We ran r²SCAN on substitutional P on the O site (PO) in cubic strontium titanate (space group Pm-3m) and found that its Bader charge of the P atom (defect charge +7) is 3.85 e.